First-principles data

monoclinic hafnium oxide, defect pair of a lutetium substitutional on hafnium and a tantalum substitutional on hafnium, charge +1, spin 1/2, about C1 symmetry, nucleus: Hf with 7 O at 2.06 to 2.18 Å, 2.16 Å from the atom with the most spin; PBEsol on HSE06 geometries (remark: the isotropic part lacks core polarization); isotropic hyperfine coupling constant of ¹⁷⁷Hf -11.8 MHz; axial part (A∥ − A_iso)/2 of the ¹⁷⁷Hf hyperfine tensor -0.31 MHz
ordered Hf₀.₅Zr₀.₅O₂ (Pc), defect pair of a tungsten substitutional on hafnium and the oxygen self-interstitial, polar orthorhombic phase, Hf and Zr in alternate (001) planes, charge +1, spin 1/2, about C1 symmetry, nucleus: Hf with 7 O at 2.02 to 2.25 Å, 3.14 Å from the atom with the most spin; DD-PBE0 on HSE06 geometries (remark: hardly checked against measurements for such a metal; this charge is never the stable one; the isotropic part lacks core polarization); isotropic hyperfine coupling constant of ¹⁷⁷Hf -2.93 MHz; axial part (A∥ − A_iso)/2 of the ¹⁷⁷Hf hyperfine tensor -0.14 MHz